{"formula": "clean W(110)", "case": "reaction Hf(OiPr)4 → C12H27HfO4* + H* (by C-H scission; Hf(OiPr)4 = tetraisopropoxohafnium) at a full inhibitor layer of acetylacetone (enol) (bound by Hacac → C5H7O2* + ½ H2; 2.7 per nm²), lateral cell area: 1.48 nm²", "xc": "r2SCAN+rVV10", "remark": "not checked against measurements", "apparent barrier (transition state vs. separated reactants) [eV]": 1.29, "activation energy Ea referenced to the adsorbed state [eV]": 2.21, "change in transition-state energy due to the inhibitor (inhibited − uninhibited, most favorable site on each) [eV]": 4.64, "adsorbed-product state energy with respect to the isolated reactants [eV]": 0.47}
{"formula": "amorphous SiO2 with 4.1 OH per 100 Å² of surface", "case": "reaction [C5H13O2Si]* + Ru(tmm)(CO)3 → [C5H13O2Si]Ru(tmm)(CO)2* + CO (Ru(tmm)(CO)3 = tricarbonyl(trimethylenemethane)ruthenium) at a full inhibitor layer of trimethoxy(propyl)silane (bound by Si(nPr)(OMe)3 + H* → SiC5H13O2* + CH4O; 2.8 per nm²), lateral cell area: 1.45 nm²", "xc": "rev-vdW-DF2//r2SCAN+rVV10", "remark": "not checked against measurements; an unconfirmed saddle; one patch of a glass that a learned potential made; the slab has a lower form", "apparent barrier (transition state vs. separated reactants) [eV]": 1.37, "activation energy Ea referenced to the adsorbed state [eV]": 1.77}
{"formula": "clean Ru(0001)", "case": "reaction [C5H9O2]* + HfCp(NMe2)3 → NMe2* + [C5H9O2]Hf(C5H5)(NMe2)2* (HfCp(NMe2)3 = (cyclopentadienyl)tris(dimethylamido)hafnium) at a full inhibitor layer of pivalic acid (bound by tBuCOOH → C5H9O2* + ½ H2; 3.8 per nm²), less one molecule per cell,, lateral cell area: 1.57 nm²", "xc": "rev-vdW-DF2//r2SCAN+rVV10", "remark": "not checked against measurements; from a constrained structure, not a true saddle", "apparent barrier (transition state vs. separated reactants) [eV]": 2.17, "activation energy Ea referenced to the adsorbed state [eV]": 2.79}
{"formula": "amorphous Al2O3 with 7.2 OH per 100 Å² of surface", "case": "reaction O-[C4H12NSi]* + MoO2Cl2 → O-MoOCl2(O[C4H12NSi])* at a full inhibitor layer of bis(dimethylamino)dimethylsilane (bound by SiMe2(NMe2)2 + H* → SiC4H12N* + C2H7N; 1.8 per nm²), less one molecule per cell,, lateral cell area: 1.11 nm²", "xc": "optB88-vdW//r2SCAN+rVV10", "remark": "not checked against measurements; an unconfirmed saddle; one patch of a glass that a learned potential made; other bonds change too; the slab has a lower form", "apparent barrier (transition state vs. separated reactants) [eV]": -0.34, "activation energy Ea referenced to the adsorbed state [eV]": 1.04}